We ran revPBE on the AlBN<sub>2</sub>(11-20) surface (space group R3m) (d<sub>slab</sub> = 8.6 Å) and found that its theoretical smallest valence-to-conduction band gap at the same k-point is 2.601 eV. We ran PBEsol on the NiAs-type CuSn(10-10) surface (d<sub>slab</sub> = 14.3 Å) and found that its nearest-neighbor distance averaged over all atoms is 2.567 angstrom, its slab thickness between the outermost nuclei is 12.69 angstrom and its minimum atomic pair distance r<sub>min</sub> is 2.473 angstrom. When the PtSrAs(11-20) surface (space group P6<sub>3</sub>/mmc) (d<sub>slab</sub> = 8.6 Å) is calculated with revPBE, the work function Φ is 3.31 eV. When the PdSeS(0 1 0) surface (space group P2<sub>1</sub>/c) (d<sub>slab</sub> = 11.4 Å) is calculated with SCAN, the work function Φ is 4.80 eV. We ran r2SCAN on the ordered Hf<sub>0.5</sub>Ti<sub>0.5</sub>Si(0 1 0) surface (space group P2<sub>1</sub>/m) (d<sub>slab</sub> = 5.5 Å) and found that its theoretical band gap is 0.00 eV. When the (001) surface of rock-salt ZrN (space group Fm-3m) (13.7 Å film) is calculated with optB88-vdW (remark: doubtful: it includes the strain energy of another functional's geometry), the surface energy is 1.65 J/m². We ran r2SCAN on Sb replacing As in NbTaAsP (space group Imm2) (1 in every 9 substituted) and found that its average DOS within approximately ±0.4 eV of the Fermi level is 0.214 states/eV per atom. When Ta replacing Mo in ordered W<sub>0.5</sub>Mo<sub>0.5</sub>O<sub>3</sub> (space group P4mm) (1 in every 4 substituted) is calculated with PBE, the unit-cell edge length a is 5.367 angstrom, the length of lattice vector c is 4.038 angstrom, the avg. dopant–NN distance (5 neighbors) is 1.942 angstrom and the atomic volume change ΔΩ/Ω<sub>0</sub> is 0.633 %. When the (0001) surface of trigonal Te (space group P3121) (10.0 Å film) is calculated with r2SCAN, the surface energy is 0.38 J/m². When CdZnLi<sub>2</sub>As<sub>2</sub> (space group P-4m2) is calculated with PBE, the Debye temperature derived from elastic moduli is 324.1 K. When Pt<sub>2</sub>Ti<sub>2</sub>GeSi (space group R3m) is calculated with PBEsol, the E<sub>f</sub> is -0.94 eV per atom. We ran PBE on the (100) surface of W5Mo2 (space group Fmmm) (6.4 Å film) (remark: doubtful) and found that its average DOS within approximately ±0.2 eV of the Fermi level is 0.848 states/eV per atom. When CdZn<sub>3</sub>K<sub>4</sub>O<sub>6</sub> (space group P1) is calculated with PBE+D3(BJ), the E<sub>f</sub> is -1.37 eV per atom. We ran SCAN on the Zn<sub>2</sub>MgS<sub>3</sub>(0 1 0) surface (space group Cm) (d<sub>slab</sub> = 11.5 Å) (remark: doubtful: it includes the strain energy of another functional's geometry) and found that its surface energy is 0.62 J/m². We ran LDA on I replacing Te in ordered MgS<sub>0.75</sub>Te<sub>0.25</sub> (space group P3m1) (1 in every 4 substituted) (remark: doubtful) and found that its cell spin magnetic moment is 0.003 μ_B and its largest single-site spin moment (m<sub>max</sub>) is 0.000 μ_B. When neutral antisite La on the Y sublattice (next to 12 Al, 2 La and 2 Y) in Al<sub>8</sub>Y<sub>3</sub>La (space group P-4m2) (24-atom simulation cell, with respect to the elemental phases) is calculated with PBEsol (remark: doubtful: it includes the strain energy of another functional's geometry), the energy of formation is 0.06 eV.